Computed values

Crystal; Space group; Case; Method; Remark; Result
cobalt disilicide; Fm-3m; free-standing (111) slab, 1.23 nm thick,, 12 atomic layers thick, terminated on each side by Si 0.77 Å above the next Co plane before relaxation, ordered top-side N adsorption at 8.2×10¹⁴ atoms/cm², [1-21] transport at 300 K; PBEsol on rescaled r²SCAN geometries; not checked against measurements; "ballistic conductance per unit width at E − EF = -0.2 eV 10.9 G₀/nm; ballistic conductance per unit width at E − EF = -0.1 eV 11.3 G₀/nm; ballistic conductance per unit width at E − EF = +0.1 eV 10.3 G₀/nm; ballistic conductance per unit width at E − EF = +0.2 eV 9.12 G₀/nm"
amorphous InGaZnO4 of low density (5.24 g/cm³); -; "O atom (neighbours Zn at 1.83 Å (which has 3 O), Zn at 1.86 Å (4 O), Zn at 1.91 Å (4 O); 2.89 Å from the defect) at an O vacancy (charge +2; the missing O was bonded to 1 In, 1 Ga and 1 Zn; nearest metals Zn at 2.2 Å, Ga at 3.0 Å, Zn at 3.4 Å, In at 3.4 Å and Zn at 3.4 Å)"; HSE06 ΔSCF on r²SCAN geometries; "not checked against measurements; a learned potential made the glass; the structure isn't a minimum in HSE06; includes a lasting rearrangement of the glass; without the cell's charged background, about 0.2 eV higher per unit of positive charge"; O 1s core-level binding energy shift relative to the O average in the defect-free film -1.07 eV
NF3 on β-Si3N4(0001) with surface coverages of 6.0 OH/nm² and 6.0 NH/nm²; -; coverage 0.67 × 10¹⁴ cm⁻², molecular state; ωB97M-V//r²SCAN+rVV10; "not checked against measurements; the surface is metastable, as it has a lower form"; binding energy to the surface (negative if bound) -0.28 eV
amorphous indium gallium zinc oxide with an atomic ratio of In:Ga:Zn = 2:3:1; -; In atom (bonded to 5 O at 2.05 to 2.36 Å), quenched structure 1, no defects; LAK on r²SCAN geometries; "such values missed their lab check, which had only other elements; a learned potential made the glass"; quadrupole coupling constant C_Q of ¹¹⁵In -254 MHz
CCHCH2CCCH2CH2CO* dissociation to CCHCHCCCH2CH2CO* + H* at the (0001) surface of ruthenium; -; -; r²SCAN+rVV10//rev-vdW-DF2; not checked against measurements; energy of reaction with all species adsorbed separately -0.31 eV
alpha-Al2O3; R-3c; Be on Al's site, in its lowest form at each charge; DFT-HSE06; not checked against measurements; "lowest principal value of the defect elastic dipole, q = -1, Fermi energy at the valence-band maximum (expansion positive) -1.9 eV; intermediate principal component of the defect elastic dipole in charge state -1, Fermi energy at the valence-band maximum, positive for a defect that expands the host 0.4 eV; P1 in the -1 charge state for EF = Ev (elastic dipole principal values ordered P1 ≥ P2 ≥ P3, positive for dilatation of the crystal) 0.4 eV"
amorphous In-Ga-Zn oxide (In:Ga:Zn = 2:2:1); -; "Zn atom (neighbours O at 1.95, 1.97, 1.97 and 2.02 Å; nearest metal Ga at 2.94 Å), defect-free, quenched sample 7"; DFT-r2SCAN; "not checked against measurements; a learned potential made the glass"; initial-state Zn 1s core-level binding energy shift relative to the Zn average in the defect-free film -0.04 eV
amorphous sp² network of BN; -; one Ar atom, solute at rest in its lowest-energy site in one amorphous cell, centred 2.85 Å from the nearest atom of the solute-free host, minimum solute–host separation r(Ar–B) = 3.09 Å; r²SCAN+rVV10; "the glass is a bond-switching model; bonds of the glass change; counted from a lower form of the glass"; "Ar Bader charge -0.01 e; maximum displacement d_max of any glass atom 1.96 Å; glass-network distortion energy ΔE_dist 0.02 eV"
freestanding (010)-oriented Hf0.5Zr0.5O2 thin film 6 cation layers thick, cut from the ferroelectric orthorhombic Pca2_1 phase; -; c-axis polarization, plane-by-plane Hf/Zr alternation, top and bottom each with 2 NH in place of O per 27 Å² cell; r²SCAN+rVV10; not checked against measurements; "interlayer spacing between cation layers 1 and 2 (numbered from the surface, averaged over both faces) 2.184 Å; interlayer spacing between cation layers 2 and 3 (numbered from the surface, averaged over both faces) 2.693 Å; interlayer spacing between cation layers 3 and 4 (numbered from the surface, averaged over both faces) 2.326 Å"
amorphous form of Ga2O3; -; Ga atom (bonded to 4 O at 1.82 to 1.85 Å), quenched structure 3, no defects; HSE06 on r²SCAN geometries; "such values missed their lab check; a learned potential made the glass; the sign means little, as η is near 1"; ⁷¹Ga quadrupolar coupling constant C_Q -2.9 MHz
gaseous CoHF; -; name: fluorohydridocobalt; ωB97X-D3(BJ); -; "distance between Co and H 1.575 Å; distance between Co and F 1.770 Å; angle between the Co–F and Co–H bonds 180 degrees"
otherwise clean Si(001)-2×1, strained by +1.5% in its plane; -; "reaction SiH2* → SiH* + H* (decomposition of an adsorbed fragment; the group's H moves to a surface Si atom that is bonded to its site) bridging neighbouring atoms of two dimers in one row (Si and Si), 2.44 nm² cell"; HSE06-D3(BJ)//r²SCAN+rVV10; "not checked against measurements; a bare dimer is flat rather than buckled in some state; a state with two lone dangling bonds may have a lower, spin-polarized form; on this stretched face a flat dimer may be lower"; reaction energy 0.16 eV
CuAu-ordered GaAlAs2; P-4m2; Ir on Al's site, an ordered alloy; DFT-HSE06; "spin-orbit coupling matters here, and is left out; less sure for a partly filled d or f shell; a charge may not be stable; a lower state may be missing"; "charge-state transition level (+2/+1) referenced to the VBM 0.26 eV; charge-state transition level (+2/+1) under the CBM 1.59 eV"
amorphous In-Ga oxide (In:Ga = 3:1); -; "O atom (bonded to 3 In; 1.68 Å from the defect) at interstitial H (charge +1; as a hydroxyl; nearest metals Ga at 2.3 Å, In at 2.6 Å, In at 2.8 Å, In at 3.0 Å and In at 3.0 Å)"; DFT-r2SCAN; "such values missed their lab check; a learned potential made the glass"; "¹⁷O QCC (C_Q) 2.75 MHz; ηQ 0.61"
third transition state in the aqueous cleavage of the Ge-Si bond of Ge(SiH3)(OH)2-SiH3 (a cluster model of SiGe) by water; -; "3 further explicit waters, in pure water, associative path; at this point: 2 H transfers"; ωB97M-V/SMD//B3LYP-D4; -; "q_IAO(central Ge) 1.31 e; partial charge on the leaving silicon from intrinsic atomic orbital analysis -0.08 e"
an isolated pair of neutral Ar and Sn atoms; -; lowest electronic state found, relative to the separate atoms; scalar-relativistic PBE0; not checked against measurements; "pair potential V(r) at r = 0.6 Å 958.6 eV; pair potential V(r) at r = 0.7 Å 568.0 eV; pair potential V(r) at r = 0.8 Å 348.1 eV; pair potential V(r) at r = 0.9 Å 224.2 eV; pair potential V(r) at r = 1 Å 150.3 eV; pair potential V(r) at r = 1.1 Å 103.2 eV"